glassy InGaZnO4, O atom (bonded to 1 In and 3 Zn; 2.46 Å from the defect) at an O vacancy holding one H (charge +1; as H on metal; the missing O was bonded to 2 In and 2 Zn; nearest metals In at 2.0 Å, Zn at 2.2 Å, Zn at 2.2 Å, In at 2.6 Å and Zn at 3.2 Å)
functional: HSE06 on r2SCAN geometries
remark: such values missed their lab check; a learned potential made the glass
quadrupole coupling C_Q of ¹⁷O: 1.80 MHz